We ran r2SCAN with HSE06 band edges on Si on Al's site in Pb2SmAl3O8 (space group Pn-3m) (in the growth that favours it most) (remark: further charges may be stable; The perfect crystal gains by a distortion that a defect or a carrier set off in another calculation, so it is probably unstable at 0 K, and these numbers are for the undistorted form) and found that its defect formation energy at mid-gap is -0.72 eV.